Computed values

| compound | space group | case | functional | WF [eV] |
|---|---|---|---|---|
| TlCu2Se2 | No. 139 | (103) slab | r2SCAN | 4.87 |
| YPt2Be2 | No. 139 | (112) slab | LDA | 4.41 |
| ScZrTi | No. 187 | (11-20) slab | r2SCAN+rVV10 | 4.05 |
| NaMoO2 | P-1 | (01-1) surface | r2SCAN | 2.94 |
| Y6N5 | No. 12 | (131) slab | r2SCAN | 2.24 |
| CaAl3 | No. 166 | (01-15) slab | r2SCAN | 3.42 |
| Na7Ca2Pd | No. 123 | (101) slab | r2SCAN | 2.70 |
| Zr8Tc | No. 148 | (11-23) slab | r2SCAN | 3.43 |
| TaNiAl | No. 216 | (110) slab, NM calculation | r2SCAN | 4.35 |
| MoRe2B6 | Cmcm | (010) surface | r2SCAN | 4.57 |
| ordered PtHg0.2Zn0.8 | No. 83 | (111) slab | r2SCAN | 4.75 |
| Ho2Pt | No. 62 | (001) slab | r2SCAN | 2.87 |